Calculated properties

the reaction SiCl2OH* → SiClOH* + Cl* on Si-terminated tetragonal MoSi2(112) was studied in r²SCAN+rVV10//rev-vdW-DF2 (remark: not checked against measurements), where its energy change of the surface reaction, each species adsorbed on its own equals -0.24 eV.

Within ωB97X-D3(BJ), gaseous Ti(OEt)3⁺ (singlet, cation of: triethoxotitanium) is found to have a Hirshfeld charge on Ti of 0.93 e and a Hirshfeld charge on each ethoxo ligand of 0.02 e.

An O atom (bonded to C, and to Al of the surface) of intact adsorbed CoCp(CO)2 on amorphous Al2O3 with 7.2 F per nm² (coverage 0.90 per nm²) was studied in HSE06 ΔSCF on r²SCAN+rVV10 geometries (remark: its lab check passed, but had no case like this; one small patch, and a learned potential made the glass; the surface is metastable, as it has a lower form; a bond of the surface opens), where its oxygen 1s ionisation energy referred to the adsorbate-free surface's vacuum level after calibration against a single measured line equals 540.12 eV and its O 1s binding energy shift relative to the substrate peak equals 2.40 eV.

P42/nmc tetragonal ZrO2, Be on 3.12% of cation sites, compensating O vacancies on 1.56% of O sites (zero stress, one Zr31BeO63 special quasirandom structure (SQS)) was studied in DFT-r2SCAN (remark: not checked against measurements; the cell is held, and may deform if free), where its mean optical dielectric constant equals 4.98.

Within DFT-PBEsol, the rutile polymorph of TiO2 ((101) film at +1% biaxial strain, space group P1, the ideal rutile cell's axes, single domain at 0 K and fixed strain) (remark: the same calculation in r2SCAN+rVV10 missed its lab check; its symmetry isn't settled; r2SCAN+rVV10 missed a lab check of how strain shifts anatase's soft mode; undoped rutile TiO2 comes out much too soft) is found to have an out-of-plane induced polarization at 1 MV/cm (softer sense) of 35.70 μC/cm2 and a capacitive energy density at 1 MV/cm (E ⊥ film plane, softer bias direction) of 11.91 J/cm³.

Within DFT-r2SCAN, a (211) slab of cubic silicon in Fd-3m (18.9 Å slab, a cut that shares one atomic plane's atoms between the two sides, reconstructed in a cell of 3.85 × 18.84 Å) (remark: may depend on the slab's thickness; the slab may have begun to change phase, so it may depend on the thickness; may be a surface state) is found to have an ionization energy from the highest occupied level of 4.92 eV.

Al-doped Ge (Fd-3m, 3.12 at.% substitutional Al, 1.4×10²¹ cm⁻³) (periodic dopants in charge state q = 0, undoped lattice parameters from r2SCAN, w/o SOC, CB edge taken as Ec(L)) was studied in LAK on r²SCAN geometries (remark: the same calculation in HSE06 missed its lab check), where its calculated Δ(EC − EV) on doping for the host-like band edges equals -0.008 eV.

the gas-phase dissociation MoCpMe(CO)3 → MoMe(CO)3 + Cp was studied in r²SCAN-D4//ωB97X-D3(BJ) (remark: not checked against measurements), where its D_0 equals 3.79 eV.

the reaction CCCCC* → CCC* + C2* on Ni/Si-terminated NiSi(111) was studied in harmonic transition-state theory on r²SCAN+rVV10//rev-vdW-DF2 (remark: the same calculation in rev-vdW-DF2 missed its lab check on barriers; the surface itself rearranges), where its log10 of the forward rate constant in s⁻¹ at 200 °C equals 2.6, its log10 of the forward rate constant in s⁻¹ at 300 °C equals 4.5 and its log10 of the forward rate constant in s⁻¹ at 400 °C equals 5.9.

Within optB88-vdW//rev-vdW-DF2, Zn(N(CH3)2)(C2H5) adsorbed on Mo(110) (remark: the same calculation in rev-vdW-DF2 missed its lab check on binding energies) is found to have a free energy of adsorption with harmonic vibrational contributions at 200 °C and 10 Pa of -1.43 eV, a free energy of adsorption with harmonic vibrational contributions at 300 °C and 10 Pa of -1.16 eV and a free energy of adsorption with harmonic vibrational contributions at 400 °C and 10 Pa of -0.90 eV.

pseudomorphic Pd on Au(110) (1 monolayer) was studied in r²SCAN+rVV10, where its work function Φ equals 4.68 eV, its shortest distance between the first layer and substrate Au atoms equals 2.68 angstrom, its net Bader charge per atom of the first layer equals 0.04 e, its unsigned Hirshfeld spin moment per atom in the outermost layer equals 0.00 μ_B and its top-layer d-band center, εd − EF equals -1.53 eV.

Within DFT-PBEsol, Ru6 cluster adsorbed on clean TiN(100) (not reacted with the substrate) (remark: the same calculation in r2SCAN+rVV10 missed its lab check) is found to have an energy of the heaped or upright form less the flat-lying form of -0.05 eV.

Within DFT-HSE06, Cl on C's site next to a vacancy of Si in 4H-SiC in P63mc (4H polytype, charge +2, spin 3/2, on the hexagonal site of Si and the quasi-cubic site of C, about Cs symmetry, nucleus: Si with 4 C at 1.84 to 1.90 Å, 1.84 Å from the atom with the most spin) (remark: a state with opposed spins is lower; the ground state is unsure; the isotropic part lacks core polarization) is found to have a ²⁹Si principal hyperfine coupling constant (smallest in magnitude) of 11.2 MHz, a ²⁹Si hyperfine parameter A2 (principal values ordered by magnitude) of 11.8 MHz and a largest-magnitude principal value of the ²⁹Si hyperfine tensor of 12.3 MHz.

ZrO2, polar orthorhombic phase (Pca21) ((011) thin film under +2% biaxial strain) was studied in DFT (LDA) (remark: not checked against measurements), where its direction-averaged clamped-strain static permittivity equals 26.6, its κ along the surface normal of the film (static, fixed strain) equals 27.9, its mean optical dielectric constant equals 5.50, its static dielectric constant for E ∥ a (long axis), clamped cell equals 22.9, its b-axis static k value at fixed strain equals 28.5 and its static dielectric tensor component ε33 at fixed strain, with 3 along the polar axis c equals 28.4.

Within r²SCAN+rVV10, wurtzite AlN co-doped with Zn (4.17% of cation sites) and Ta (2.08% of cation sites) (0 GPa, Al45Zn2TaN48 quasirandom supercell, single configuration, one polar domain) is found to have an e33^clamped-ion of -0.47 C m⁻², an ionic contribution to the piezoelectric coefficient e33 of 2.03 C m⁻² and a clamped-ion elastic constant C33 of 466 GPa.

An O atom (neighbours Zn at 1.93 Å (which has 4 O), Zn at 1.96 Å (3 O), Zn at 1.98 Å (4 O), In at 2.18 Å (5 O); 2.78 Å from the defect) at interstitial H (charge 0; as H on metal; nearest metals Zn at 1.6 Å, Zn at 1.7 Å, Zn at 2.8 Å, In at 2.9 Å and Zn at 3.4 Å) in a-InZnO (In:Zn = 1:3) was studied in DFT-r2SCAN (remark: a learned potential made the glass; the structure isn't a minimum in HSE06; this form is never the stable one in HSE06), where its Fermi contact coupling A_iso of ¹⁷O equals -19.0 MHz, its ¹⁷O hyperfine principal value (smallest in magnitude) equals -1.8 MHz, its oxygen-17 principal hyperfine parameter A of intermediate magnitude equals -2.1 MHz and its largest-magnitude principal value of the ¹⁷O hyperfine tensor equals -53.1 MHz.

An O atom (bonded to 1 Ga and 3 Zn; 3.88 Å from the defect) at an O vacancy holding one H (charge +1; as H on metal; the missing O was bonded to 1 In, 1 Ga and 2 Zn; nearest metals Ga at 1.8 Å, Zn at 2.0 Å, In at 2.1 Å, Zn at 2.7 Å and Zn at 3.0 Å) in amorphous oxide with a metal composition of In:Ga:Zn = 5:1:6 was studied in DFT-r2SCAN (remark: not checked against measurements; a learned potential made the glass; without the cell's charged background, about 0.2 eV higher per unit of positive charge; with the core hole its sign may differ), where its ΔEB(O 1s, initial state) with respect to the pristine-film O average equals 0.37 eV and its initial-state ΔBE(O 1s) vs. the same atom without the defect equals 0.09 eV.

Within DFT-r2SCAN, an In atom (neighbours O at 2.06, 2.12, 2.15, 2.20 and 2.31 Å; nearest metal In at 3.27 Å; 4.99 Å from the defect) at an O vacancy (charge +1; the missing O was bonded to 1 In and 3 Zn; nearest metals Zn at 1.9 Å, Zn at 2.0 Å, In at 2.2 Å, Zn at 2.4 Å and Ga at 3.4 Å) in am-InGaZnO4 (remark: a learned potential made the glass; it may ionize in a larger cell; this form is never the stable one in HSE06) is found to have a l = 0 component of the spin population in the atom's PAW augmentation sphere of 0.008 electrons, a p-orbital spin population in the atom's PAW sphere of 0.002 electrons and a nd↑ − nd↓ in the atom's PAW sphere of 0.000 electrons.

A Si atom (bonded to 3 Si at 2.35 to 2.40 Å; 0.0 Å from the defect's centre; 0.5 Å into the Si from the Si/SiO2 interface at the channel's lower face) at a Si dangling bond (backed by three Si) (charge 0; spin moment 1 μB; 0.5 Å into the Si from the Si/SiO2 interface at the channel's lower face) in a stack of HfO2/nitrided SiO2/Si(001) was studied in DFT-HSE06 (remark: one small model of the interface), where its IAO partial charge on Si in the ground state equals -0.03 e.

Within r²SCAN+rVV10, HfO2:La (12.5 cat%) in the monoclinic P21/c phase with compensating V_O on 3.12% of sites (polar-phase (001) in-plane lattice, ε∥ = -2%, this phase in its lowest-energy epitaxial orientation, single quasirandom Hf28La4O62 supercell) (remark: not checked against measurements) is found to have a direction-averaged clamped-strain static permittivity of 18.6, a static permittivity normal to the film at fixed strain, with its long axis along the film's normal and its twofold axis in the film's plane of 16.6, a mean optical dielectric constant of 4.56, a smallest eigenvalue of the static εr tensor at zero strain change of 16.5, a median principal value of the static relative permittivity tensor, constant strain of 18.5 and a maximum principal value of the clamped static dielectric tensor (constant strain) of 20.8.

SiF2 adsorbed on Ru/Si-terminated CsCl-type RuSi(110) was studied in RPBE//rev-vdW-DF2 (remark: the same calculation in rev-vdW-DF2 missed its lab check on binding energies), where its free energy of adsorption with harmonic vibrational contributions at 200 °C and 10 Pa equals -0.54 eV, its free energy of adsorption with harmonic vibrational contributions at 300 °C and 10 Pa equals -0.29 eV and its free energy of adsorption with harmonic vibrational contributions at 400 °C and 10 Pa equals -0.04 eV.

bcc W(110) with 4.4 O atoms per nm², deposited at random and annealed (mean of 2 samples, 114 Å² surface cell) was studied in r²SCAN + Boltzmann transport (remark: this method missed its lab check), where its non-specularity 1 − p of electron scattering (0 if specular) equals 0.563, its thickness-normalized surface resistivity contribution, Δρ·t per surface, thick film, current-direction average equals 8.18 μΩ cm nm, its surface-scattering contribution to the resistivity–thickness product per surface, thick-film limit, current along [001] equals 10.25 μΩ cm nm and its surface-scattering contribution to the resistivity–thickness product per surface, thick-film limit, current along [1-10] equals 6.12 μΩ cm nm.

Within rev-vdW-DF2, Cl in place of one Ni atom 2.1 Å below the Al/Ni-terminated NiAl(110) surface (remark: this method missed its lab check on pure metals) is found to have an E_sub (Cl from HCl(g) − ½ H2(g), Ni to FM bulk Ni) of 3.36 eV and an impurity segregation energy, E(this site) − E(same site type 4.2 Å deep) of -0.63 eV.

Within DFT-HSE06, the F_S substitution with a neighbouring V_S on the far side of free-standing 1L 2H-MoS2 (remark: such sites, shapes and spins missed their lab check) is found to have a spin magnetic moment per supercell, charge state -1 of 2 μ_B, a separation between the F atom and its closest neighbour, Mo, for q = -1 of 2.16 angstrom and a Bader (QTAIM) charge of the F atom, q = -1 of -0.73 e.